{"compound": "hydroxylated α-cristobalite SiO2(101) (single silanols, 4.9 OH/nm²)", "system": "reaction O-SiH3* + iPrOH → O-SiH2(OiPr)* + H2 (co-reactant's ligand exchange; following O-H* + SiH3(NiPr2) → O-SiH3* + HNiPr2; the grafted Si is bonded to one O of the surface), computational cell spanning 1.63 nm^2", "method": "r2SCAN+rVV10", "remark": "this method missed its lab check on barriers; a higher saddle may lie on the way", "activation barrier (from the adsorbed state) [eV]": 1.31, "transition-state energy (relative to the separated reactants) [eV]": 0.39, "reverse barrier (from the adsorbed products) [eV]": 1.91}